First-principles data

r2SCAN with semicore states run on amorphous In-Ga-O with In:Ga = 1:5, O atom (bonded to 1 In and 2 Ga at 1.82 to 2.14 Å) (the lower in coupling of 2 such), defect-free, quenched sample 6 (remark: such values missed their lab check; a learned potential made the glass) finished: ¹⁷O QCC (C_Q) = 5.27 MHz
HSE06 on r2SCAN geometries run on amorphous In-Ga-O with In:Ga = 1:2, O atom (bonded to 1 In and 2 Ga; 3.48 Å from the defect) at interstitial H (charge -1; as a hydroxyl; nearest metals Ga at 2.4 Å, Ga at 2.4 Å, Ga at 2.5 Å, Ga at 2.7 Å and In at 2.9 Å) (remark: such values missed their lab check; a learned potential made the glass; metals trap two of the electrons, and in HSE06 such forms are almost never as stable as charge +1; includes a lasting rearrangement of the glass) finished: ¹⁷O QCC (C_Q) = 4.88 MHz
LAK on r2SCAN geometries run on amorphous 1:4:1 indium-gallium-zinc oxide, O atom (bonded to 1 In, 1 Ga and 1 Zn; 3.29 Å from the defect) at interstitial H (charge -1; as H on metal; nearest metals Zn at 1.7 Å, Zn at 1.7 Å, Ga at 2.6 Å, Ga at 3.1 Å and In at 3.3 Å) (remark: such values missed their lab check; a learned potential made the glass; usually not the lowest form at this charge) finished: ¹⁷O QCC (C_Q) = 3.41 MHz
HSE06 on r2SCAN geometries run on amorphous Ga-Zn oxide (Ga:Zn = 2:1), O atom (bonded to 1 Ga and 2 Zn; 3.79 Å from the defect) at an O vacancy (charge +2; the missing O was bonded to 3 Ga; nearest metals Ga at 2.5 Å, Ga at 3.3 Å, Zn at 3.3 Å, Zn at 3.4 Å and Ga at 3.5 Å) (remark: such values missed their lab check; a learned potential made the glass; includes a lasting rearrangement of the glass) finished: ¹⁷O QCC (C_Q) = 5.69 MHz
HSE06 on r2SCAN geometries run on amorphous In-Ga-O with In:Ga = 2:1, O atom (bonded to 3 In and 1 Ga; to 3 In without the defect; 3.63 Å from the defect) at two interstitial H from a split H2 (charge 0; as one H on metal and a hydroxyl; the metals nearest to either H are In at 1.8 Å, Ga at 2.6 Å, In at 2.7 Å, In at 2.7 Å and In at 2.8 Å) (remark: such values missed their lab check; a learned potential made the glass) finished: ¹⁷O QCC (C_Q) = 3.27 MHz
r2SCAN meta-GGA run on amorphous Ga-Zn-O with Ga:Zn = 1:1, O atom (bonded to 1 Ga and 3 Zn; to 1 Ga and 2 Zn without the defect; 3.09 Å from the defect) at interstitial H (charge -1; as H on metal; nearest metals Zn at 1.7 Å, Ga at 1.8 Å, Zn at 3.1 Å, Zn at 3.2 Å and Ga at 3.2 Å) (remark: such values missed their lab check; a learned potential made the glass; usually not the lowest form at this charge) finished: ¹⁷O QCC (C_Q) = -3.84 MHz, asymmetry parameter of the nuclear quadrupole interaction = 0.71